First-principles data

* dolomite-type BaB2SnO6: r2SCAN meta-GGA ε(0) 10 [lab value: static permittivity = 8.5 (ceramic, commercial LTCC product)]
* CdSnGeZnO4 (Pm), strained +4.5% in shear between [010] and [001]: r2SCAN meta-GGA ε(0) 17
* PbTiO3 (P21/m), ε_biax = +3% in the (100) plane: DFT (PBEsol) ε(0) 28 [lab value: unstrained PbTiO3 (phase not stated): static permittivity = 200 (approximate, ceramic with PbTiO3 main phase)]
* In2AlAs2P (Cm): DFT (PBEsol) (remark: doubtful) ε(0) 14
* CsInW2O8 (P-3m1): r2SCAN meta-GGA ε(0) 6
* Li3H2F (Immm): r2SCAN meta-GGA ε(0) 11
* ScNbO4 (F-43m): r2SCAN meta-GGA ε(0) 5
* LaLiO2 (R-3m): DFT (PBEsol) ε(0) 14
* GaAsO3 (R3m): DFT (PBEsol) ε(0) 10
* orthorhombic perovskite SrZrO3 (Pnma), ε_biax = -1% in the (001) plane: DFT (PBEsol) ε(0) 35 [lab value: unstrained SrZrO3 (Pnma): static permittivity = 38 (ceramic, 293 K)]
* K2MgH3F (Immm), (001) biaxial strain, ε∥ = +2%, ε⊥ = 0: r2SCAN+D3(BJ) ε(0) 7
* Mg2ZnCdPt2O8 (Imm2): DFT (PBEsol) (remark: doubtful) ε(0) 10